Simulation summary

amorphous InGaZnO4 of low density (5.53 g/cm³), O atom (bonded to 1 In and 2 Ga; 2.73 Å from the defect) at an O vacancy holding two H (charge 0; as two H on metals; the missing O was bonded to 2 In and 2 Zn; nearest metals In at 2.0 Å, Zn at 2.2 Å, In at 2.3 Å, Zn at 2.5 Å and Zn at 3.5 Å) by LAK on r2SCAN geometries (remark: such values missed their lab check; a learned potential made the glass) => quadrupole coupling C_Q of ¹⁷O 5.02 MHz
amorphous HfO2 on amorphous SiO2, O atom (bonded to 1 Si at 1.62 Å and 2 Hf at 2.13 to 2.32 Å; 2.4 Å from the defect's centre; 1.0 Å into the amorphous HfO2 from the interface) at an O vacancy (charge 0; 2.7 Å into the amorphous HfO2 from the interface) in a stack by PBEsol ΔSCF on HSE06 geometries (remark: atoms' shifts narrowly missed their lab check; one small model of the interface) => core-level O 1s binding-energy shift (relative to the same atom without the defect) -0.04 eV, initial-state part of the O 1s shift (relative to the same atom without the defect) 0.11 eV, final-state (screening) part of the O 1s shift (relative to the same atom without the defect) -0.15 eV
gaseous Mg(CF3)Cl, name: chloro(trifluoromethyl)magnesium by ωB97X-D3(BJ) => Mg-C distance 2.129 Å, Mg-Cl distance 2.170 Å, C-Mg-Cl angle 180 degrees
AlMe3 adsorbed on zinc-blende ZnS(110), with one H2S for each top Zn, a third of them split into SH and H, coverage 0.82 per nm², intact by rev-vdW-DF2//r2SCAN+rVV10 (remark: not checked against measurements; counts from the monomer, though the vapour can be largely dimers) => adsorption energy (negative if bound) -0.85 eV
gas-phase dissociative electron attachment e⁻ + Zr(OMe)3 → Zr(OMe)2 + OCH3⁻ by ωB97M-V//ωB97X-D3(BJ) (remark: not checked against measurements; a ground state's spin is unsure; spin-contaminated) => thermochemical threshold energy at 0 K 3.62 eV
interstitial C near the interface of SiO2 on the polar faces of 4H-SiC, 3.3 Å into the amorphous SiO2 from interface 1, the Si face, (0001), of 4H-SiC against SiO2, bonded to 1 O + 1 Si at charge +2, bonded to 1 O + 2 Si at charge -2, Fermi level at the VBM of 4H-SiC, against graphite by r2SCAN (remark: one site in one model; includes a wider rearrangement of the stack; not checked against measurements) => formation energy (charge +2) 4.65 eV, formation energy (charge 0) 4.67 eV, formation energy (charge -1) 6.81 eV
CsCl-type ScAl(110) with 16.3 O atoms per nm², deposited at random and annealed, mean of 2 samples, 128 Å² surface cell by r2SCAN (remark: not checked against measurements; the bare face reconstructs in this cell) => fraction of reflected electrons that keep their in-plane wavevector 0.68, fraction of electrons reflected into another band 0.19
bare (111)-oriented silver surface, ordered monolayer of the thiol C12H10S (R-SH → RS* + ½ H2, R = biphenyl-4-yl), surface density 4.63 molecules per nm², 2 in each cell by r2SCAN+rVV10 on rev-vdW-DF2 geometries (remark: not checked against measurements) => work function of the uncoated surface 4.52 eV
bare W(110), reaction MoO2Cl2 → MoOCl2* + O* at a full inhibitor layer of butylphosphonic acid (bound by BuPO3H2 → PC4H10O3* + ½ H2; 5.4 per nm²), 1.48 nm² cell by rev-vdW-DF2//r2SCAN+rVV10 (remark: not checked against measurements; other bonds change too; the inhibitors move aside, over an unknown barrier) => reaction energy (from the separated reactants to the adsorbed products) -0.66 eV
wurtzite BeO [P63mc], S on O's site, neutral, 1e20 defects/cm³, averaged over directions by r2SCAN + T-matrix and Boltzmann transport (remark: this method missed its lab check) => reduction of the lattice thermal conductivity at 300 K 40 %, added thermal resistivity at 300 K 1.9 m K/kW
alpha-quartz SiO₂ [P3₂21], Si-site Mg complexed with the K interstitial, charge -1, atom: O with 1 Si at 1.55 Å, 1 Mg at 1.87 Å and 1 K at 2.82 Å, 1.9 Å from the defect by HSE06 ΔSCF on r2SCAN geometries (remark: such values missed their lab check) => core-level O 1s binding-energy shift (relative to the perfect crystal) -3.29 eV
clean monoclinic HfO₂(1̄11) surface, adsorbed product of the step MoO2Cl2 → MoO2Cl* + Cl*, coverage = 0.76/nm2 by r2SCAN on r2SCAN+rVV10 geometries (remark: the product may have lower forms) => shift of the vacuum level by the adsorbate (relative to the adsorbate-free surface) 0.24 eV
fluorine-terminated bixbyite-type In₂O₃(111) with a F surface density of 3.4 nm⁻², ligand transfer F* + HI → I* + HF, which hands I to a top In atom (originally bonded to 3 O and 3 F), lateral cell area of 1.78 nm² by HSE06-D3(BJ)//r2SCAN+rVV10 (remark: r2SCAN+rVV10 missed its lab check on barriers) => activation barrier (from the adsorbed state) 0.54 eV, transition-state energy (relative to the separated reactants) 0.18 eV, reverse barrier (from the adsorbed products) 2.18 eV, overall barrier (largest rise from any state to a later one, desorption included) 1.03 eV
gaseous AlI⁻, doublet, anion of: aluminium monoiodide by ωB97X-D3(BJ) => Hirshfeld charge on the Al atom -0.51 e, Hirshfeld charge on the I atom -0.49 e, Hirshfeld spin population on the Al atom 0.91, Hirshfeld spin population on the I atom 0.09
amorphous In-Ga-Zn oxide (In:Ga:Zn = 1:4:1), In atom (neighbours O at 2.03, 2.09, 2.10, 2.19 and 2.28 Å; nearest metal Zn at 3.12 Å; 4.41 Å from the defect) at an O vacancy holding two H (charge +1; as H2; the missing O was bonded to 3 Ga; nearest metals Ga at 1.9 Å, Ga at 2.4 Å, Ga at 2.8 Å, Ga at 3.0 Å and Ga at 3.2 Å) by LAK on r2SCAN geometries (remark: a learned potential made the glass; this form is never the stable one in HSE06) => net s spin on the atom (in its PAW sphere) 0.003 electrons, net p spin on the atom (in its PAW sphere) 0.002 electrons, net d spin on the atom (in its PAW sphere) 0.001 electrons
parallel-stacked bilayer H-MoTe₂ sliding from AbA BcB to AbA CaC, P = 2 GPa along the layer normal, ABC notation starting at the bottom, uppercase for anion sites by rev-vdW-DF2 (remark: not checked against measurements) => lattice constant (fixed at the lone layer's) 3.523 Å, change in the electrostatic potential step (vacuum above minus below) 169.7 mV, switchable 2D polarization (half the magnitude of the change in the vertical dipole per area) 0.751 pC/m, 2D elastic constant C11 of one layer 88.5 N/m, 2D elastic constant C12 of one layer 19.6 N/m
gaseous SnCl2Br2⁺, doublet, cation of: dibromodichlorotin by ωB97X-D3(BJ) => Hirshfeld charge on the Sn atom 0.63 e, Hirshfeld charge on each Cl atom -0.01 e, Hirshfeld charge on each Br atom 0.19 e, Hirshfeld spin population on the Sn atom 0.01, Hirshfeld spin population on each Cl atom 0.00, Hirshfeld spin population on each Br atom 0.50
VAl3 [I4/mmm], (100) surface, axes: 3.8 × 3.8 × 8.3 Å by rev-vdW-DF2 (remark: not checked against measurements) => surface energy 2.04 J/m²
Ru(EtCp)2 adsorbed on Ru(0001) precovered with 7.5 NH per nm², simulation cell of 1.59 nm² in the surface plane by rev-vdW-DF2 (remark: this method missed its lab check on clean surfaces; it binds differently on the clean surface) => change in adsorption energy from the clean surface (positive if weaker) 0.37 eV
Rh [Fm-3m], free-standing 0.43 nm diameter [111] nanowire, 7 atoms per repeat by PBEsol on rescaled r2SCAN geometries (remark: functionals differ widely on its moments; a lower magnetic state may have been missed) => largest atomic magnetic moment 0.46 μB, lowest atomic magnetic moment (negative if opposed to the largest) -0.02 μB, net sum of the atomic magnetic moments (per 7-atom cell) 2.74 μB
bare TiN(100) slab, reaction [C4H9S]* + MoCl5 → Cl* + [C4H9S]MoCl4 at a full inhibitor layer of butanethiol (bound by BuSH → C4H9S* + ½ H2; 5.6 per nm²), less one molecule per cell,, lateral cell area: 1.78 nm² by r2SCAN+rVV10 (remark: not checked against measurements; from a constrained structure, not a true saddle; the reference layer relaxed to a lower form; the top may be a constrained point on the way into the layer) => transition-state energy (relative to the separated reactants) -0.60 eV
dissociation step Al(N(CH₃)₂)Br₂_ads → Al(N(CH₃)₂)Br_ads + Br_ads at the Al-terminated (110) facet of Al₃Ti by rev-vdW-DF2 (remark: this method puts whole depositions too far uphill) => reaction energy (each species adsorbed separately) 0.13 eV
orthorhombic-phase Hf₀.₅Zr₀.₅O₂ layer contacted on both sides by W(001), with oxygen added at 6.0 atoms nm⁻², added Cl atom (bonded to 2 W at 2.44 to 2.50 Å and 1 Zr at 2.49 Å; 1.5 Å into the orthorhombic Hf0.5Zr0.5O2 from the electrode's outer plane that the polarization points towards) at Cl on O's site (1.5 Å into the orthorhombic Hf0.5Zr0.5O2 from the electrode's outer plane that the polarization points towards) in a stack by LAK ΔSCF on r2SCAN geometries (remark: atoms' shifts narrowly missed their lab check; one small model of the interface; the stack has a lower, rebuilt form; includes a wider rearrangement of the stack; the oxide's binding energies are probably too high) => core-level Cl 2p3/2 binding energy (from the Fermi level, calibrated to one measured line) 199.67 eV
amorphous Ga2O3, Ga atom (with a share of the trapped electrons; neighbours O at 1.90, 1.94, 2.07 and 2.34 Å; nearest metal Ga at 2.46 Å; 1.66 Å from the defect) at an O vacancy (charge 0; the missing O was bonded to 3 Ga; nearest metals Ga at 1.1 Å, Ga at 1.7 Å, Ga at 2.6 Å, Ga at 3.1 Å and Ga at 3.5 Å) by LAK ΔSCF on r2SCAN geometries (remark: not checked against measurements; a learned potential made the glass) => core-level Ga 2p binding-energy shift (relative to its element's mean in the defect-free film) 0.04 eV